DFT results

Al₃Cu₃SiSe₈ [P-4] was studied in GGA-PBEsol, where its Debye temperature from elastic constants equals 290.1 K.

ZnRu₂Y₂ [Immm] was studied in GGA-PBEsol, where its Debye temperature from elastic constants equals 270.8 K.

AuCuCoSn [P3m1] was studied in GGA-PBEsol, where its Debye temperature from elastic constants equals 166.4 K.

HgSbO₂I [P2₁/m] was studied in r²SCAN, where its Debye temperature from elastic constants equals 155.4 K.

BiSr₂SbO₆ [R-3] was studied in GGA-PBEsol, where its Debye temperature from elastic constants equals 338.3 K.

SnGeSi₄ [Imm2] was studied in GFN1-xTB (tight binding), where its Debye temperature from elastic constants equals 359.8 K.

ZnBa₂Te₂F₂ [P-4m2] was studied in GGA-PBEsol, where its Debye temperature from elastic constants equals 226.4 K.

Within GGA-PBEsol, Zr2VB4 [Immm] is found to have a Debye temperature from elastic constants of 742.3 K.

Within GGA-PBEsol, CuAgAuPd [I-4m2] is found to have a Debye temperature from elastic constants of 242.8 K.

potassium hexafluorotantalate(V) [R-3m] was studied in PET-MAD-S 1.6+D3(BJ) (machine-learned potential), where its Debye temperature from elastic constants equals 196.8 K.

ZnInF5 [C2/c] was studied in GGA-PBEsol, where its Debye temperature from elastic constants equals 363.7 K.

Au₄ScHfMg₂Sr₂ [C222] was studied in HSE, where its Debye temperature from elastic constants equals 168.4 K.